DFT results

According to r2SCAN+U, pyrophanite (MnTiO3) [R-3] has an elongation of the equilibrium shape of 1, a flatness of the equilibrium shape of 1.405, a share of the equilibrium shape on its main form of face of 31 %, a mean surface energy of the equilibrium shape of 1.09 J/m², a formation energy of a 5 nm particle of -2.745 eV per atom and a sphericity of the equilibrium shape of 0.94.
At the DFT-r2SCAN level, the (01-2) triclinic RhNb8Mo3O32 surface [P1] shows a surface energy of 0.56 J/m².
According to DFT-r2SCAN, the (103) surface of Ba3SrCa2W2O12 [P1] has a surface energy of 1.14 J/m².
At the DFT-r2SCAN level, the (011) orthorhombic La3Cu4Sn4 surface [Immm] shows a surface energy of 0.89 J/m².
At the r2SCAN+rVV10 level, Ag2HgSiTe3Se [Cm] shows a bulk modulus of 38 GPa.
At the r2SCAN+rVV10 level, orthorhombic Ca3PdGe3 [Cmcm] shows a density of 4.75 g/cm³, an energy above competing phases of 41 meV/atom, a cohesive energy of 4.08 eV/atom and a states at Fermi level of 0.33 per eV per atom.
According to r2SCAN+U, Rb2VO3 [Cmce] has a largest atomic moment of 0.65 μB, a magnetisation of 0.00 T and a lead of parallel spins over the best other order of -49 meV per magnetic atom.
At the r2SCAN+rVV10 level, the (100) monoclinic RbHgSbSe3 surface [P21/c] shows a surface energy of 0.31 J/m².
According to DFT-r2SCAN, orthorhombic Tb3PSe2 [Immm] has a shear modulus of 52 GPa and a Young's modulus of 130 GPa.
According to DFT-r2SCAN, the (118) surface of Ti4MnRu3 [P4/mmm] has a surface energy of 2.75 J/m².
According to r2SCAN, against HSE06's band edges, interstitial Cu in SrMg2O3 [Immm] has a defect's donor level, below the conduction-band bottom of 1.00 eV and a defect's deepest level, from the nearer band edge of 1.00 eV.
At the r2SCAN+rVV10 level, triclinic ZnIn3AsSe4 [P1] shows an energy of formation of -0.65 eV per atom.
At the r2SCAN+U, scaled to measurement level, CaLa2S2F4 [I4/mmm] shows an energy of Mn²⁺'s emission from r2SCAN+U of 2.50 eV.
At the DFT-r2SCAN level, the (221) orthorhombic Fe3Pd5 surface [Cmmm] shows a work function of 4.72 eV.
At the DFT-r2SCAN level, the (10-11) hexagonal Nd5Ge3N surface [P63/mcm] shows a surface energy of 1.08 J/m².
At the DFT-r2SCAN level, tetragonal La2GeH2 [I4/mmm] shows a net moment of 0.00 μB per atom.